DFT results

At the PBEsol level, O in the Σ = 5 (310) symmetric tilt boundary of fcc Cu, tilt axis [001] (1.24 solute atoms/nm²) (remark: the same calculation in r2SCAN missed its lab check) shows a segregation energy from its most stable site in bulk Cu (negative if bound) (most stable site) of -1.04 eV.